{"formula": "RbGdO2", "sg": "R-3m", "case": "at T = 600 K", "xc": "r2SCAN meta-GGA", "median group velocity vg of the heat carriers in the direction of maximum thermal conductivity [km s⁻¹]": 2.0, "median relaxation time of heat-carrying phonons along the highest-κ direction [ps]": 3.1}
{"formula": "YAsS4", "sg": "P-1", "case": "at T = 600 K", "xc": "r2SCAN+rVV10", "median group velocity vg of the heat carriers in the most thermally resistive direction [km s⁻¹]": 1.1, "median relaxation time of heat-carrying phonons along the lowest-κ direction [ps]": 10}
{"formula": "triclinic NbS3", "case": "at T = 600 K", "xc": "r2SCAN+rVV10", "median group velocity vg of the heat carriers in the most thermally resistive direction [km s⁻¹]": 1.5, "median relaxation time of heat-carrying phonons along the lowest-κ direction [ps]": 33}
{"formula": "AgAuTeS3", "sg": "P2_1/m", "case": "at T = 300 K", "xc": "r2SCAN meta-GGA", "median group velocity vg of the heat carriers in the direction of maximum thermal conductivity [km s⁻¹]": 1.4, "median relaxation time of heat-carrying phonons along the highest-κ direction [ps]": 32}
{"formula": "Ni3O4", "sg": "Cmmm", "case": "at T = 600 K", "xc": "r2SCAN+U", "median group velocity vg of the heat carriers in the most thermally resistive direction [km s⁻¹]": 2.8, "median relaxation time of heat-carrying phonons along the lowest-κ direction [ps]": 8.5}
{"formula": "InSbSe", "sg": "Pm", "case": "at T = 300 K", "xc": "r2SCAN+rVV10", "median group velocity vg of the heat carriers in the most thermally resistive direction [km s⁻¹]": 0.76, "median relaxation time of heat-carrying phonons along the lowest-κ direction [ps]": 37}
{"formula": "CaSiTeO6", "sg": "P312", "case": "at 600 K", "xc": "r2SCAN meta-GGA", "median group velocity vg of the heat carriers in the most thermally resistive direction [km s⁻¹]": 2.2, "median relaxation time of heat-carrying phonons along the lowest-κ direction [ps]": 5.7}
{"formula": "Pt2Si", "sg": "I4/mmm", "case": "at T = 300 K", "xc": "r2SCAN meta-GGA", "median group velocity vg of the heat carriers in the direction of maximum thermal conductivity [km s⁻¹]": 1.7, "median relaxation time of heat-carrying phonons along the highest-κ direction [ps]": 14}
{"formula": "Cr2TiO4", "sg": "I4_1/amd", "case": "at T = 600 K", "xc": "r2SCAN+U", "median group velocity vg of the heat carriers in the most thermally resistive direction [km s⁻¹]": 1.3, "median relaxation time of heat-carrying phonons along the lowest-κ direction [ps]": 5.1}
{"formula": "K4Be3O5", "sg": "C2/c", "case": "at 300 K", "xc": "r2SCAN meta-GGA", "median group velocity vg of the heat carriers in the direction of maximum thermal conductivity [km s⁻¹]": 7.3, "median relaxation time of heat-carrying phonons along the highest-κ direction [ps]": 0.37}
{"formula": "α-Sm2S3", "sg": "Pnma", "case": "at 300 K", "xc": "r2SCAN meta-GGA", "median group velocity vg of the heat carriers in the direction of maximum thermal conductivity [km s⁻¹]": 1.7, "median relaxation time of heat-carrying phonons along the highest-κ direction [ps]": 7.3}
{"formula": "K2TiO3", "sg": "Cmcm", "case": "at 300 K", "xc": "r2SCAN meta-GGA", "median group velocity vg of the heat carriers in the direction of maximum thermal conductivity [km s⁻¹]": 3.7, "median relaxation time of heat-carrying phonons along the highest-κ direction [ps]": 0.47}